* Sc₄As₃S [No. 65], (001) biaxial strain, ε = +2%: HSE06 hybrid DFT (remark: without LO-TO splitting) highest zone-center phonon 283 cm⁻¹